compound & space group & theory & theoretical E$_g$ [eV] \\
\hline
Ruddlesden-Popper SnBa$_2$O$_4$ & I4/mmm & DFT-PBE & 2.15 \\